When thermal-mode ALD of WSi₂, step 1 W(CO)₆, step 2 Si₂H₆, on the Si-terminated tetragonal WSi₂(112) growth surface (doses: 10 Pa for 2 s then 100 Pa for 10 s, with 5 s purges) is calculated with a mean-field microkinetic model on r2SCAN+rVV10//rev-vdW-DF2 (worse than guessing on published processes) (remark: this model missed its lab check; growth from the precursor alone may be false; the model has no sink for the precursor's carbon, so any that stays limits growth; saturation is unsure, as dense layers rebuild the surface; no growth of WSi2, with solid C favoured; that may be false, as this functional puts deposition too far uphill), the net growth per cycle of silicon at a deposition temperature of 100 °C is 0.00 atoms/nm² and the net growth per cycle of tungsten at a deposition temperature of 100 °C is 0.00 atoms/nm².
When thermal ALD of TiSi2 on Si-terminated C54-TiSi2(111) from TiI4, then SiH2Cl2 (doses: 10 Pa for 2 s then 100 Pa for 10 s, with 5 s purges) is calculated with a mean-field microkinetic model on r2SCAN+rVV10//rev-vdW-DF2 (worse than guessing on published processes) (remark: this model missed its lab check; some by-products' volatility is assumed; saturation is unsure, as dense layers rebuild the surface; no growth of TiSi2; that may be false, as this functional puts deposition too far uphill), the net growth per cycle of silicon at a deposition temperature of 100 °C is 0.00 atoms/nm², the net growth per cycle of titanium at a deposition temperature of 100 °C is 0.00 atoms/nm², the net growth per cycle of silicon at a deposition temperature of 200 °C is 0.0064 atoms/nm², the net growth per cycle of titanium at a deposition temperature of 200 °C is 0.00 atoms/nm², the net growth per cycle of silicon at a deposition temperature of 300 °C is 0.014 atoms/nm² and the net growth per cycle of titanium at a deposition temperature of 300 °C is 0.0071 atoms/nm².
We ran a mean-field microkinetic model on RPBE//rev-vdW-DF2 (worse than guessing on published processes) on TaCl₅/Si₃H₈ thermal ALD of TaSi₂ (TaCl₅ dosed first) on Si-terminated TaSi₂(101̄2) (doses: 10 Pa for 2 s then 100 Pa for 10 s, with 5 s purges) (remark: this model missed its lab check; some by-products' volatility is assumed; saturation is unsure, as dense layers rebuild the surface; no growth of TaSi2; that may be false, as this functional puts deposition too far uphill) and found that its net growth per cycle of silicon at a deposition temperature of 400 °C is 0.015 atoms/nm² and its net growth per cycle of tantalum at a deposition temperature of 400 °C is 0.0076 atoms/nm².